Calculated properties

| crystal | space group | case | functional | remark | result |
|---|---|---|---|---|---|
| the 180° domain wall on (100) in tetragonal PbTiO3 | - | with a and b clamped to SrTiO3 | HSE06 on r²SCAN+rVV10 geometries | not checked against measurements | wall energy 201.2 mJ/m² |
| gaseous RhF(OH) | - | name: fluoro(hydroxo)rhodium | B2GP-PLYP-D3(BJ)//ωB97X-D3(BJ) | not checked against measurements | adiabatic ionization energy 9.87 eV; vertical electron affinity 2.18 eV; adiabatic electron affinity 2.32 eV; anion vertical detachment energy 2.53 eV |
| gas-phase reaction GeMe3(OMe) → GeMe2(OMe) + Me | - | - | a collision-limit estimate on ωB97M(2)//PBE0-D3(BJ) | not checked against measurements | log10 of an upper bound on the high-pressure rate constant in s⁻¹ (200 °C) -18.8; log10 of an upper bound on the high-pressure rate constant in s⁻¹ (300 °C) -12.3; log10 of an upper bound on the high-pressure rate constant in s⁻¹ (400 °C) -7.7 |
| InGaZnO4 in the amorphous phase | - | Ga atom (neighbours O at 1.77, 1.87, 1.89 and 1.89 Å; nearest metal Ga at 2.78 Å), quenched structure 8, no defects | LAK ΔSCF on r²SCAN geometries | not checked against measurements; a learned potential made the glass | core-level Ga 2p binding-energy shift (relative to its element's mean in the defect-free film) 0.24 eV |
| amorphous In-Ga oxide (In:Ga = 3:1) | - | O atom (bonded to 2 In and 1 Ga; 3.47 Å from the defect) at interstitial H (charge -1; as H on metal; nearest metals In at 1.8 Å, In at 2.0 Å, Ga at 2.8 Å, In at 3.0 Å and Ga at 3.7 Å) | HSE06 on r²SCAN geometries | such values missed their lab check; a learned potential made the glass; usually not the lowest form at this charge | quadrupole coupling C_Q of ¹⁷O 5.88 MHz |
| TiO2 glass | - | reaction Ti-O + H2O → Ti-OH + H-O of one molecule with one Ti-O bond, at one 1.82 Å bond picked for a low product, with the attacked Ti bonded to 5 O, and the leaving O to 2 Ti at an angle of 146° to the bond, before the molecule comes | r²SCAN+rVV10 | a learned potential made the glass | Bader charge of the attacked Ti 2.27 e; Bader charge of the leaving O -1.11 e |
| zinc-blende Si0.5Ge0.5 | F-43m, #216 | Zn_Si center, chemically ordered alloy, most stable configuration at every charge state | DFT-HSE06 | a charge isn't stable at this strain; not checked against measurements | change in formation energy at +2% biaxial strain in the (001) plane in the most favourable orientation (charge 0) -138 meV |
| V_O near the a-HfO2/a-In3GaZn2O8 interface | - | 3-coordinated site (all Hf) in a-HfO2, 4.3 Å away from interface 2, EF at the top of the a-In3GaZn2O8 valence band, μ set by molecular O2 | DFT-HSE06 | one site in one model; a lower structure may be missing; not checked against measurements | formation energy (charge +2) -2.14 eV |
| a Si dangling bond (backed by three Si) with added OH near the interface of HfO2 on Si(001) | - | 0.6 Å into the Si from interface 1, the upper (001) face of Si against HfO2 | HISS | one site in one model; the site was built around H, so may be tight; a lower structure may be missing; not checked against measurements | binding energy (positive if bound) relative to a free OH radical (charge 0 before and after) 4.37 eV; binding energy (positive if bound) relative to a free OH radical (Fermi level at mid-gap of Si) 4.37 eV; binding energy (positive if bound) relative to a free OH radical (Fermi level at the CBM of Si) 4.15 eV |
| monoclinic (P21/c) HfO2 | - | clamped to the polar phase's (001) plane at -2% biaxial strain, in its own lowest orientation | DFT-PBEsol | not checked against measurements | mean static permittivity (at fixed strain) 17.4; static permittivity normal to the film (at fixed strain, with its long axis along the film's normal and its twofold axis in the film's plane) 14.9; mean optical permittivity 4.99; lowest principal static permittivity (at fixed strain) 14.5; middle principal static permittivity (at fixed strain) 18.2; highest principal static permittivity (at fixed strain) 19.4 |
| e + CO2 → O + CO+ + 2e (dissociative ionization, gas phase) | - | - | r²SCAN-D4//ωB97X-D3(BJ) | not checked against measurements | thermochemical threshold energy at 0 K 19.68 eV |
| In2O3 in the amorphous phase | - | O atom (bonded to 4 In; 3.91 Å from the defect) at an O vacancy (charge 0; the missing O was bonded to 4 In; nearest metals In at 1.6 Å, In at 2.1 Å, In at 2.1 Å and In at 2.7 Å) | LAK on r²SCAN geometries | such values missed their lab check; a learned potential made the glass; it may ionize in a larger cell; the sign means little, as η is near 1 | quadrupole coupling C_Q of ¹⁷O 1.86 MHz |
| Pca2_1 ZrO2 (111) slab in vacuum (2 cation layers) | - | polar axis: c, adsorbed H2O: 4 per face, cell area: 46 Å² | HSE06 on r²SCAN+rVV10 geometries | not checked against measurements | energy of the crystal that it was cut from relative to the bulk monoclinic (P21/c) phase 62.7 meV per cation |
| β-Si3N4 (0001) facet functionalized with NH2 at 6.0/nm² and NH at 6.0/nm² | - | surface N atom (bonded to 2 Si, and to In of the adsorbate; 1.5 Å below the adsorbate-free surface's top heavy atom) beside the adsorbed product of the step N-InMe2* + NH3 → N-InMe(NH2)* + CH4 (earlier: InMe3 binds at N-H and loses Me as CH4), surface coverage 0.67 nm⁻² | r²SCAN ΔSCF on r²SCAN+rVV10 geometries | its lab check passed, but had no case like this; the product may have lower forms | core-level N 1s binding energy (from the vacuum level of the adsorbate-free surface, calibrated to one measured line) 399.81 eV; core-level N 1s binding-energy shift (relative to the substrate's own line) -0.61 eV; initial-state part of the N 1s shift (relative to the substrate's own line) -0.43 eV; final-state (screening) part of the N 1s shift (relative to the substrate's own line) -0.18 eV |
| low-cristobalite SiO2(101) surface with 4.9 F per 100 Å² | - | etch step (*O)SiF3 + HF(g) + H2O(g) → *OH + H2O(g) + SiF4(g) (HF breaking the last Si-O back bond, with H2O as the proton's relay; once the site has reacted with 2 HF), 1.63 nm² surface cell | r²SCAN+rVV10 | this method missed its lab check on barriers; a higher saddle may lie on the way; the saddle covers only a later part of the step | activation barrier (from the adsorbed state) 0.69 eV; transition-state energy (relative to the separated reactants) -0.55 eV; overall barrier (largest rise from any state to a later one, desorption included) 1.11 eV |
| 4H-silicon carbide | - | N_C-P_C complex, 4H polytype, charge 0, on the C site with 4 Si at 1.89 Å and the C site with 4 Si at 1.88 to 1.90 Å, atom: P with 4 Si at 2.15 to 2.29 Å, part of the defect | DFT-r2SCAN | - | Bader charge of P (ground state) -1.96 e |
| bond cleavage in gaseous MoSCl4⁻ yielding MoCl4⁻ and a neutral S atom | - | - | ωB97M-V//ωB97X-D3(BJ) | not checked against measurements; unsure, as CCSD(T) disagrees | dissociation energy at 0 K 3.80 eV |
| the gas-phase reaction WF6(PH3) → WF6 + PH3 | - | - | r²SCAN-D4//PBE0-D3(BJ) | this method missed its lab check; a ligand is only loosely held | bond dissociation enthalpy at 298 K 0.6 kJ/mol |
| e + CHF2CF2CH2F → F + CHF2CFCH2F+ + 2e (dissociative ionization, gas phase) | - | parent molecule: 1,1,2,2,3-pentafluoropropane | ωB97M-V//ωB97X-D3(BJ) | - | thermochemical threshold energy at 0 K 13.66 eV |
| CoCp(CO)2 adsorbed on bare TiN(100) | - | coverage 0.86 per nm², intact | r²SCAN+rVV10 | this method missed its lab check; partly dissociated, with a bond stretched by over 18% | adsorption energy (negative if bound) -1.81 eV |
| the gas-phase reaction BCl2(Me-amd) → BCl(Me-amd) + Cl | - | Me-amd: N,N'-dimethylacetamidinato | a collision-limit estimate on PBE0-D3(BJ) | not checked against measurements | log10 of an upper bound on the high-pressure rate constant in s⁻¹ (200 °C) -29.8; log10 of an upper bound on the high-pressure rate constant in s⁻¹ (300 °C) -21.5; log10 of an upper bound on the high-pressure rate constant in s⁻¹ (400 °C) -15.7 |
| COOH* → CO2* + H* step on ruthenium/silicon-terminated CsCl-type RuSi(110) | - | - | r²SCAN+rVV10//rev-vdW-DF2 | the same calculation in rev-vdW-DF2 missed its lab check | activation barrier from the adsorbed reactant 1.24 eV |
| bare C54-TiSi2(001) | - | reaction Mo(C6H6)2 → C12H11Mo* + H* (by C-H scission), 1.57 nm² cell, gas at 10 Pa | transition-state theory on optB88-vdW//r²SCAN+rVV10 | r2SCAN+rVV10 missed its lab check on sticking probabilities; a lower, reacted state exists; the saddle may be that of another motion; the slab has a lower form | Arrhenius activation energy of the reaction from the adsorbed state (250 °C) 1.39 eV; log10 of the rate constant of the reaction from the adsorbed state in s⁻¹ (250 °C) -0.6; log10 of the reverse rate constant in s⁻¹ (250 °C) -18.2 |
| m-phase HfO2 (P21/c) containing indium at 12.5% and niobium at 12.5% of all cations | - | zero pressure, one Hf24In4Nb4O64 SQS | DFT (LDA) | not checked against measurements | theoretical band gap (counting any defect levels) 2.90 eV |
| gas-phase dissociative ionization e⁻ + AlMe(SH) → Al(SH)⁺ + CH3 + 2 e⁻ | - | - | r²SCAN-D4//ωB97X-D3(BJ) | not checked against measurements | thermochemical threshold energy at 0 K 10.17 eV |
| w-GaN:Gd with Gd at 8.33% of cation sites | - | 0 GPa, one Ga44Gd4N48 quasirandom supercell, spatially uniform +P to −P switching through P6_3/mmc | DFT (LDA) | not checked against measurements | switching barrier 413.2 meV per formula unit; energy of the reversed state relative to the start, with the dopants left in place 0.4 meV per formula unit |
| first-order saddle point on the gas-phase protolysis pathway from HfCl4 + H2O2 to Hf(OOH)Cl3 + HCl | - | on the singlet potential energy surface | ωB97X-D3(BJ) | - | magnitude of the imaginary frequency 398 cm-1; total Hirshfeld charge on the first reactant's atoms -0.07 e |
| Lu5Sn3 | P63/mcm | r2SCAN structure | DFT-r2SCAN | - | ballistic conductance per area (across the (0001) plane) 0.217 ×10¹⁵ S/m²; ballistic conductance per area (across the (10-10) plane) 0.176 ×10¹⁵ S/m²; ballistic conductance per area (across the (11-20) plane) 0.178 ×10¹⁵ S/m²; ballistic conductance per area (across the (10-11) plane) 0.206 ×10¹⁵ S/m² |
| aqueous cleavage of the Sn-O bond of Sn(CH3)(OH)2-OSn(OH)2CH3 (a cluster model of a tin-oxo resist) by two HF | - | reactants plus 3 explicit H2O, preformed etchant complex conc. 1 M, incoming group attaches to the metal first | ωB97M-V/SMD//B3LYP-D4 | this method missed its lab check; the metal has fewer neighbors than in many solids, so may react far more easily than its film; the metal may hold too few waters; ωB97M-V's barriers on metals are below measured ones; forms with a further bridge, which can be much lower, were left out | gas-phase electronic part of the Gibbs energy barrier at 25 °C 63.8 kJ/mol; continuum solvation part of the Gibbs energy barrier at 25 °C -15.3 kJ/mol; zero-point part of the Gibbs energy barrier at 25 °C -8.1 kJ/mol; thermal enthalpy part of the Gibbs energy barrier at 25 °C 1.6 kJ/mol; entropic (-TΔS) part of the Gibbs energy barrier at 25 °C -6.7 kJ/mol |
| molybdenum | Im-3m, #229 | freestanding (110) thin film (t = 4.01 nm), 18-atomic-layer-thick film | DFT-r2SCAN | not checked against measurements | excess energy over the bulk crystal (0 K) 0.149 eV/atom; excess energy per nominal surface area (0 K) 3.04 J/m² |
| unimolecular decomposition of the free TiCl4(OH2) cation to Cl + TiCl3(OH2)⁺ | - | - | ωB97M-V//ωB97X-D3(BJ) | not checked against measurements | dissociation energy at 0 K 0.76 eV |
| a-Al2O3/a-InGaZn4O7 stack | - | O vacancy with added 2 H (charge +4; 0.1 Å into the amorphous InGaZn4O7 from the interface; nearest its centre are O at 1.6 Å, Zn at 1.8 Å and O at 2.0 Å) in a stack | PBEsol on HSE06 geometries | atoms' shifts narrowly missed their lab check; one small model of the interface; includes a wider rearrangement of the stack; the passivant doesn't stay bonded at the defect | initial-state O 1s binding-energy shift caused by the defect (one atom 5.0 Å from the defect's centre) 0.65 eV |